{"compound": "amorphous In-Ga-Zn oxide (In:Ga:Zn = 1:2:1)", "system": "H atom (of a hydroxyl; nearest O at 0.984 and 1.70 Å; its O has Ga at 2.05 Å (which has 5 O), Ga at 2.20 Å (4 O), In at 2.40 Å (7 O)) at interstitial H (charge -1; as a hydroxyl; nearest metals Ga at 2.5 Å, Ga at 2.6 Å, Ga at 2.6 Å, Ga at 2.6 Å and In at 2.6 Å)", "method": "LAK on r2SCAN geometries", "remark": "such values missed their lab check, which had only other elements; a learned potential made the glass; metals trap two of the electrons, and in HSE06 such forms are almost never as stable as charge +1", "C_Q (e²qQ/h) of ²H [MHz]": 0.223, "asymmetry parameter η of the electric field gradient tensor": 0.04}
{"compound": "amorphous In-Ga mixed oxide with a molar In-to-Ga ratio of 1:1", "system": "Ga atom (bonded to 4 O; 2.83 Å from the defect) at an O vacancy holding one H (charge +1; as H on metal; the missing O was bonded to 1 In and 2 Ga; nearest metals Ga at 1.8 Å, Ga at 2.2 Å, In at 2.5 Å, Ga at 2.8 Å and In at 3.6 Å)", "method": "r²SCAN", "remark": "such values missed their lab check; a learned potential made the glass", "⁷¹Ga quadrupole coupling constant (C_Q) [MHz]": 30.1, "asymmetry parameter η of the electric field gradient tensor": 0.33}
{"compound": "the reaction CH3NH* → CH3N* + H* on Si-terminated hexagonal MoSi2(10-11)", "method": "r2SCAN+rVV10//rev-vdW-DF2", "remark": "not checked against measurements", "energy change of the surface reaction, each species adsorbed on its own [eV]": 0.12}
{"compound": "CHCHC(CC)CHCHCC(ads) → CCHC(CC)CHCHCC(ads) + H(ads) on the Ru(0001) surface", "method": "RPBE//rev-vdW-DF2", "forward barrier Ea,fwd, referenced to the adsorbed reactant [eV]": 0.28}
{"compound": "otherwise H-terminated Si(001)-2×1 with −3.0% in-plane strain", "system": "reaction Cl* + H* → HCl(g) (recombinative desorption) at the two atoms of one dimer (Si-Cl and Si-H), in-plane supercell area 2.22 nm²", "method": "rev-vdW-DF2//r2SCAN+rVV10", "remark": "r2SCAN+rVV10 missed its lab check on barriers; the saddle may be that of another motion", "barrier height [eV]": 2.52, "ΔE‡_rev (adsorbed products) [eV]": 0.02, "energetic span of the reaction path, desorption included (largest rise from any state to a later one) [eV]": 2.79}
{"compound": "a-In–Ga–Zn–O with cation ratio In:Ga:Zn = 4:2:3", "system": "Zn atom (neighbours O at 1.94, 1.96 and 2.24 Å; H at 1.61 Å; nearest metal Zn at 2.57 Å; 1.61 Å from the defect) at interstitial H (charge -1; as H on metal; nearest metals Zn at 1.6 Å, Zn at 2.0 Å, Ga at 2.5 Å, In at 3.2 Å and In at 3.2 Å)", "method": "r²SCAN", "remark": "not checked against measurements; a learned potential made the glass; usually not the lowest form at this charge; without the cell's charged background, about 0.2 eV higher per unit of positive charge; with the core hole its sign may differ", "Zn 1s XPS binding energy shift (initial-state approximation) referenced to the mean of all Zn sites in the defect-free film [eV]": 0.30, "initial-state chemical shift of the Zn 1s XPS binding energy from the same atom's defect-free value [eV]": -0.04}
{"compound": "the reaction Al(Me-amd)Cl2* → AlCl2* + Me-amd* on Al/Ir-terminated IrAl(110)", "system": "Me-amd: N,N'-dimethylacetamidinate", "method": "r2SCAN+rVV10//rev-vdW-DF2", "remark": "this method puts whole depositions too far uphill", "energy change of the surface reaction, each species adsorbed on its own [eV]": 0.09}
{"compound": "B + Cr system (two neutral atoms in free space)", "system": "lowest electronic state found, relative to the separated-atom limit", "method": "scalar-relativistic CCSD(T)", "remark": "not checked against measurements", "energy relative to the separated atoms at R = 0.35 Å [eV]": 743.3, "energy relative to the separated atoms at R = 0.4 Å [eV]": 532.4, "energy relative to the separated atoms at R = 0.45 Å [eV]": 393.9, "energy relative to the separated atoms at R = 0.5 Å [eV]": 296.7, "energy relative to the separated atoms at R = 0.6 Å [eV]": 168.3, "energy relative to the separated atoms at R = 0.7 Å [eV]": 94.10}
{"compound": "amorphous SiOCN containing 11 atomic percent hydrogen (modeled as Si40O40N18C10H14)", "system": "one HF molecule, single-cell bottleneck, center-to-nearest-atom distance 2.55 Å in the pristine glass, closest approach 2.33 Å between H and O", "method": "rev-vdW-DF2 on r2SCAN+rVV10 geometries", "remark": "not checked against measurements; the glass is a bond-switching model; for the intact gas, which may also react with the glass", "energy barrier for permeation from the gas phase to the highest saddle point on the most favourable path through the glass [eV]": -0.32, "diffusion activation energy ED (maximum along the most favourable pathway through the glass, measured from the most stable site) [eV]": 0.37}
{"compound": "HfO2 on indium-terminated (001) InP", "system": "Hf atom (bonded to 6 O at 2.01 to 2.25 Å; 1.8 Å into the amorphous HfO2 from the interface) in a stack", "method": "PBEsol ΔSCF on HSE06 geometries", "remark": "atoms' shifts narrowly missed their lab check; one small model of the interface; the frozen core made Hf's shifts 21% too large in test molecules", "Hf 4f binding energy shift relative to the average inside the amorphous HfO2 [eV]": 0.01, "Hf 4f binding energy shift without final-state screening, measured from the average line inside the amorphous HfO2 [eV]": 0.08, "final-state part of the Hf 4f CLS (vs. a-HfO2 interior mean) [eV]": -0.07}
{"compound": "second intermediate in the aqueous cleavage of the Si-O bond of Si(OSiH3)(OH)F-OSiH3 (a cluster model of SiO2) by HF with H3O⁺", "system": "3 further explicit waters, etchant at 1 mol/L, its parts already together, associative path; at this point: adduct", "method": "ωB97M-V/SMD//B3LYP-D4", "Wiberg bond index of the Si–O bond to the leaving group": 0.41, "IAO net charge q(Si) of the central atom [e]": 1.99, "q_IAO(leaving O) [e]": -0.85}
{"compound": "O vacancy near the amorphous Al2O3/amorphous InGaZn4O7 interface", "system": "a-InGaZn4O7 side, 3.8 Å from interface 2, local coordination 1 Ga + 1 In + 1 Zn, Fermi level at the valence band maximum of a-InGaZn4O7, O2 molecule reference", "method": "r²SCAN", "remark": "one site in one model; the defect moves or rebonds away from this site; a nearby site is lower; a lower state of another sort isn't counted; not converged with the cell's size; a lower structure may be missing; not checked against measurements", "formation energy (q = +2) [eV]": 2.55}
{"compound": "porous low-k organosilicate glass (SiCOH) with two methyl groups per three Si atoms (simulated as Si27C18O45H54)", "system": "one Xe atom, single-cell bottleneck, center-to-nearest-atom distance 2.54 Å in the pristine glass, closest approach 2.84 Å between Xe and H", "method": "r2SCAN+rVV10", "remark": "not checked against measurements; the glass is a bond-switching model", "energy barrier for permeation from the gas phase to the highest saddle point on the most favourable path through the glass [eV]": -0.07, "diffusion activation energy ED (maximum along the most favourable pathway through the glass, measured from the most stable site) [eV]": 0.24, "ZPE correction to the activation energy of permeation [eV]": 0.01}
{"compound": "reaction Mo(N(CH3)2)2(NH3)* → Mo(N(CH3)2)(NH3)* + N(CH3)2* on Mo/N-terminated β-Mo2N(001)", "method": "RPBE//rev-vdW-DF2", "remark": "this method puts whole depositions too far uphill", "energy change of the surface reaction, each species adsorbed on its own [eV]": 0.65}
{"compound": "a-SiN:H with 20 at.% H (Si44N62H26 model)", "system": "reaction Si-H + HBr → Si-Br + H2 of one molecule with one Si-H bond, one site selected for low TS energy, d(Si–H) = 1.47 Å, attacked Si with 1 H and 3 N neighbors, leaving H with 1 Si", "method": "r2SCAN+rVV10", "remark": "the glass is a bond-switching model; the molecule splits at another bond first", "reaction zero-point correction ΔZPE (vs. free gas and empty glass, by-product outgassed) [eV]": -0.10}
{"compound": "SiH3I* dissociation to SiH3* + I* over Si-terminated TiSi(210) (lattice constants b < c < a)", "method": "harmonic transition-state theory on RPBE//rev-vdW-DF2", "remark": "it probably has a faster way to split", "log10 of the rate constant of the forward reaction in s⁻¹ at 200 °C": 12.1, "log10 of the rate constant of the forward reaction in s⁻¹ at 300 °C": 12.1, "log10 of the rate constant of the forward reaction in s⁻¹ at 400 °C": 12.2, "log10(k_rev/s⁻¹) at 300 °C, per site at unit coverages": 11.5, "reactive sticking coefficient at 300 °C (log10)": 0.0}
{"compound": "α-cristobalite SiO2(101) with 4.9 F per nm²", "system": "etch step (*O)3SiF + ClF3(g) → (*O)2SiF2 + *OClF2 (ClF3 breaking the Si-O back bond), 1.63 nm² cell", "method": "rev-vdW-DF2//r2SCAN+rVV10", "remark": "not checked against measurements; other bonds change too", "ΔE_rxn from isolated reactants to product [eV]": 0.42}
{"compound": "diamond-cubic germanium", "system": "nearest-neighbor H_i–F_i pair, lowest-energy configuration for each charge state", "method": "HSE", "lowest principal value of the force dipole tensor at defect charge q = 0 (positive when it dilates the crystal) [eV]": 7.5, "middle principal value of the elastic dipole tensor Pij at q = 0 (positive = expands the crystal) [eV]": 7.5, "elastic dipole tensor, max. principal value (q = 0, > 0 for expansion) [eV]": 11.7}
{"compound": "AlN(0001), with NH2 on three in four of the top Al atoms and NH3 on the rest", "system": "etch step *Al + *NH2 + HI(g) → *Al-I + NH3(g) (HI turning NH2 into NH3), 1.00 nm² cell", "method": "rev-vdW-DF2//r2SCAN+rVV10", "remark": "not checked against measurements; a higher saddle may lie on the way; the polar slab has an unscreened field; the saddle covers only a later part of the step; the saddle covers only part of the step; the saddle may be that of another motion", "ΔE‡_rev (adsorbed products → TS) [eV]": 0.18}
{"compound": "substitutional Mg_Ti at the 180° domain boundary on (100) in tetragonal PbTiO3", "system": "epitaxially strained to SrTiO3 (a and b fixed), charge state q = -2, defect at fractional coordinates (0.5, 0.5, 0.5) of the non-polar parent cell, one defect per 65 Å² of wall", "method": "r2SCAN+rVV10", "shortest magnesium bond at the most stable domain-wall position [Å]": 2.02, "Bader atomic charge of Mg in the minimum-energy configuration at the domain wall [e]": 1.76, "shortest bond distance around Mg in the more stable domain [Å]": 2.01, "Bader charge on Mg in the energetically favored domain [e]": 1.76}
{"compound": "(100)-oriented 180° domain boundary in polar orthorhombic Hf0.5Zr0.5O2, space group Pca2_1", "system": "with the tetragonal pattern kept and the polar layers shifted by half a cell, cations ordered in planes that alternate along c, at -1% biaxial strain across the polar axis", "method": "LDA on r2SCAN+rVV10 geometries", "remark": "not checked against measurements", "domain-wall energy [mJ/m²]": 510.2, "DW motion barrier for a uniform one-step displacement of the whole wall, O confined to its cation tetrahedron [mJ/m²]": 2.5}
{"compound": "loss of one H atom from adsorbed CH3CNCH3 to the Al/Ni-terminated NiAl(110) surface, leaving CH3NCCH2* and H*", "method": "RPBE//rev-vdW-DF2", "remark": "not checked against measurements", "energy change of the surface reaction, each species adsorbed on its own [eV]": 0.38}
{"compound": "beta-gallium oxide", "space_group": "C2/m", "system": "C_O defect, charge +1, spin 1/2, on the O site with 3 Ga at a mean 1.87 Å, about Cs symmetry, nucleus: Ga with 5 O at 1.91 to 2.10 Å and 1 C at 2.27 Å, 2.27 Å from the atom with the most spin", "method": "PBEsol on HSE06 geometries", "remark": "this charge is never the stable one; the isotropic part lacks core polarization", "⁶⁹Ga isotropic hyperfine coupling [MHz]": 264, "axial hyperfine coupling constant b of ⁶⁹Ga (with A∥ = a + 2b) [MHz]": 27.0}
{"compound": "Pd5Ga3", "space_group": "Pbam", "system": "r2SCAN-optimized geometry with lattice parameters c < a < b", "method": "GGA-PBEsol", "average carrier speed at the Fermi level [×10⁵ m/s]": 4.61}
{"compound": "reaction Ti(CH3CH(CH3)O)3(NH2)* → Ti(CH3CH(CH3)OH)(CH3CH(CH3)O)2(NH)* on N/Ti-terminated TiN(100)", "method": "harmonic transition-state theory on r2SCAN+rVV10//rev-vdW-DF2", "remark": "the same calculation in rev-vdW-DF2 missed its lab check on barriers; no saddle, and the path may rise further", "log10 of the rate constant of the forward reaction in s⁻¹ at 200 °C": -4.9, "log10 of the rate constant of the forward reaction in s⁻¹ at 300 °C": -1.5, "log10 of the rate constant of the forward reaction in s⁻¹ at 400 °C": 0.8, "log10 of the reverse rate constant in s⁻¹ at 300 °C": 13.1}
{"compound": "ferroelectric o-phase (Pca21) HfO2 (001) layer between two grounded B-terminated ZrB2 (0001) contacts", "system": "8 cation planes thick, AlB2-type ZrB2 strained to fit the film, abrupt single-domain model, polarization counted from cubic fluorite, at the interface that the polarization points toward", "method": "r2SCAN+rVV10", "remark": "not checked against measurements; the film reconstructed here", "density of atomic contacts across the interface between film-side O and electrode-side B [per nm²]": 6.4, "smallest interatomic separation between film-side O and electrode-side B [Å]": 1.54, "mean interfacial bond length between film O and electrode B [Å]": 1.57, "density of atomic contacts across the interface between film-side Hf and electrode-side B [per nm²]": 35.7, "smallest interatomic separation between film-side Hf and electrode-side B [Å]": 2.44, "mean interfacial bond length between film Hf and electrode B [Å]": 2.70}
{"compound": "the gas-phase reaction La(Me-amd)3 + H2O → La(OH)(Me-amd)2 + HMe-amd", "system": "Me-amd: N,N'-dimethylacetamidinato", "method": "transition-state theory on ωB97M-V//PBE0-D3(BJ)", "remark": "not checked against measurements; the saddle lies below the separated products; the reactants first form a complex; the barrier from the reactants' complex may be much higher; at the collision or kT/h limit", "log10(k′/s⁻¹), with k′ the pseudo-first-order rate constant at 100 Pa co-reactant and 200 °C": 7.0}
{"compound": "Hf–O scission reaction between H3PO4 and a water-solvated hafnium silicate cluster (Hf(OH)3-OSi(OH)3)", "system": "alternative path (not the lowest found) with the incoming ligand adding to the metal first, 3 extra explicit waters, 1 M etchant", "method": "LC-ωPBE-D3(BJ)/SMD//B3LYP-D4", "remark": "this method missed its lab check; the metal has fewer neighbors than in many solids, so may react far more easily than its film; the metal may hold too few waters; ωB97M-V's barriers on metals are below measured ones; forms with a further bridge, which can be much lower, were left out", "Gibbs free energy barrier at 25 °C (largest rise from the reactants or any preceding minimum) [kJ mol⁻¹]": 60.1}
{"compound": "dissociation of Ru(cyclo[CCHCHCHCH])* into Ru* and cyclo[CCHCHCHCH]* on the Al-terminated RuAl(100) surface", "method": "rev-vdW-DF2", "remark": "DFT didn't follow the whole path", "r(Ru···C) of the scissile bond in the transition structure [Å]": 2.95, "abs(ν_imag) at the TS, rigid slab [cm-1]": 42, "transition-state net Bader charge of the adsorbate [e]": -3.18, "ΔZPE‡ (forward) [eV]": -0.07}
{"compound": "free-standing wurtzite (P6_3mc) ZnO(11-20) slab with 10 cation layers", "system": "uncovered surfaces", "method": "r2SCAN+rVV10", "remark": "not checked against measurements", "specific surface energy (mean of both faces) [J m-2]": 1.35, "total energy with respect to the bulk wurtzite structure (space group P63mc) [meV per cation]": 245.1, "vacuum-level difference ΔE_vac between the two sides (absolute value) [eV]": 0.00}
{"compound": "low-density amorphous InGaZnO4 (5.24 g/cm³)", "system": "O atom (bonded to 2 In, 1 Ga and 1 Zn; to 2 In and 1 Ga without the defect; 3.99 Å from the defect) at interstitial H (charge +1; as a hydroxyl; nearest metals Zn at 2.4 Å, In at 2.5 Å, In at 2.7 Å, In at 2.7 Å and Zn at 3.6 Å)", "method": "r²SCAN", "remark": "such values missed their lab check; a learned potential made the glass", "C_Q (e²qQ/h) of ¹⁷O [MHz]": -3.28, "asymmetry parameter η of the electric field gradient tensor": 0.46}
{"compound": "wurtzite-type ZnO(0001) capacitor with N-terminated TaN(111) electrodes at zero bias", "system": "8 cation planes thick, rock-salt TaN strained to fit the film, abrupt single-domain model, at the interface that the polarization points toward", "method": "r2SCAN+rVV10", "remark": "not checked against measurements; an electrode reconstructed", "interface distance d from the film's terminal cations to the electrode's first atomic layer [Å]": 2.00, "corrugation of the electrode plane nearest the film [Å]": 0.00, "Bader charge per unit area of the electrode half nearer the interface [e/nm²]": -1.77, "Bader atomic charge averaged over the film's outermost O atoms [e]": -1.26, "maximum height of the film's O atoms above its outermost cation plane [Å]": -0.65}